Cu at the Σ7 (321)[-111] symmetric tilt grain boundary in bcc Mo, one solute atom per 0.93 nm²; PBEsol (remark: the same calculation in r2SCAN missed its lab check); segregation energy at the most stable site, relative to a substitutional site in bulk Mo (negative = favorable segregation) -0.96 eV